DFT results

Crystal, Space group, System, Functional, Remark, Result
PtCdAg2, "P-6m2, No. 187", -, DFT (LDA), -, mean atomic volume 16.2 Å^3/atom
Sb2Ga2Al3As7, R3m, -, DFT (LDA), -, DOS within ~0.4 eV of EF 0.350 states/eV per atom
SnSi2O6, Ima2, -, MACE-MPA-0 (machine-learned potential), -, mean atomic volume 16.0 Å^3/atom
Nb4Se3S, P-6m2, at 15 GPa, HSE12s+SOC, -, theoretical E_gap 0.00 eV
CB4Cl6O, R3m, at 4.5 GPa, HSE06+D3(BJ), without LO-TO splitting, highest phonon wavenumber at q = 0 (without LO–TO splitting) 2287 cm^-1
B2Al5As4Sb3, R3m, -, DFT-r2SCAN, -, min. optical phonon freq. at Γ (imag. as negative) 37.96 cm^-1
Ta6RuCo, "Pm-3, No. 200", -, PET-OMat-S (machine-learned potential), -, min. optical phonon freq. at Γ (imag. as negative) 88.74 cm^-1
ScSbO4, "P21/c, No. 14", -, MGGAC, -, directional harmonic mean hole mass ⟨1/mh*⟩⁻¹ 1.831 m_e
SrCo3Al2, P6/mmm, -, vdW-DF-cx, -, total magnetic moment per atom 0.29 μB/atom
KRbNaInF6, "F-43m, No. 216", -, PBEsol+D3, doubtful: the cell and its end members may not have kept one structure, "energy of mixing ΔE_mix (reference states: Rb2NaInF6 and K2NaInF6, both in space group Fm-3m) 0.958 meV atom⁻¹"
ordered Ba0.25Sr0.75HgIn, "Pm, No. 6", -, DFT-PBEsol, -, ΔHf -0.55 eV/atom
MgScIrSi, "F-43m, No. 216", -, PET-OMat-S (machine-learned potential), -, ΔHf -0.57 eV/atom
ZnHg2O3, "Cc, No. 9", -, TM, doubtful: it includes the strain energy of another functional's geometry, ΔHf -0.63 eV/atom
GaAl2P2As, "P3m1, No. 156", under biaxial strain of +1.5% in the (0001) plane, DFT-r2SCAN, -, strain energy per atom 5.470 meV atom⁻¹; average of the two in-plane principal stresses (tension taken as positive) 2.752 GPa
ordered Ti0.5Zr0.5Si, "C2/m, No. 12", -, PET-MAD-S 1.6 (machine-learned potential), -, mean atomic volume 16.4 Å^3/atom
Sr2Mn4PbGe3, Amm2, -, PET-OMat-S (machine-learned potential), -, mean atomic volume 21.2 Å^3/atom
ordered SrZnGe0.5Sn0.5, "P-6m2, No. 187", -, PET-OMat-S (machine-learned potential), -, min. optical phonon freq. at Γ (imag. as negative) 38.80 cm^-1
Mg2YSi2, I4/mmm, -, TPSS, -, DOS within ~0.2 eV of EF 0.420 states/eV per atom
Mg2PtSn, "P63/mmc, No. 194", -, HISS, -, mean atomic volume 19.3 Å^3/atom
TiZn2Si, "P4/mmm, No. 123", under biaxial strain of -1% in the (001) plane, HSEsol, -, DOS within ~0.2 eV of EF 0.203 states/eV per atom; ⟨vF⟩ 8.627 10⁵ m/s; strain energy per atom 2.705 meV atom⁻¹; average of the two in-plane principal stresses (tension taken as positive) -3.211 GPa
CuAgZnSiSTe3, "P1, No. 1", -, PBEsol+D3(BJ), doubtful: it includes the strain energy of another functional's geometry, ΔHf -0.12 eV/atom
MgBiO3, "R-3, No. 148", +2% biaxial (10-10) strain at constant perpendicular cell length, DFT-PBEsol, -, theoretical E_gap 0.57 eV
Rh5Ni, P4/mmm, +2% uniaxial strain along [001], DFT-r2SCAN, -, a 2.662 Å; c 11.26 Å; density 11.93 g cm⁻³; average nearest-neighbor distance ⟨dNN⟩ 2.619 Å; smallest first-neighbour distance of nickel 2.577 Å; distance from Ni to its farthest first-shell neighbor 2.662 Å
TiSiC2, "P3m1, No. 156", -, DFT (LDA), -, theoretical lowest direct bandgap 0.971 eV
ordered W0.5Mo0.5O3, "R3m, No. 160", at 8 GPa, DFT-PBEsol, -, min. optical phonon freq. at Γ (imag. as negative) -112.3 cm^-1
Au3B2, "R-3c, No. 167", in the unit cell of Pt3B2, DFT-r2SCAN, -, DOS within ~0.2 eV of EF 0.322 states/eV per atom
YAu2Tl, "Fm-3m, No. 225", -, PET-OMat-S (machine-learned potential), without LO-TO splitting, highest phonon wavenumber at q = 0 (without LO–TO splitting) 92 cm^-1
stannous oxide, "Pmn21, No. 31", -, rVV10, without LO-TO splitting, highest phonon wavenumber at q = 0 (without LO–TO splitting) 460 cm^-1
Sn5S3Se2, Immm, -, MACE-MPA-0 (machine-learned potential), -, min. optical phonon freq. at Γ (imag. as negative) -83.38 cm^-1
Sr2AlVO6, "Fm-3m, No. 225", in the unit cell of Sr2AlTaO6, DFT-HSE06, -, theoretical lowest direct bandgap 2.596 eV
NaLi2P, "R3m, No. 160", -, DFT-HSE06, doubtful, directional harmonic mean hole mass ⟨1/mh*⟩⁻¹ 0.460 m_e
ordered Sn0.5Ge1.5C, "P3m1, No. 156", -, PET-OMAD-S (machine-learned potential), -, ΔHf 0.59 eV/atom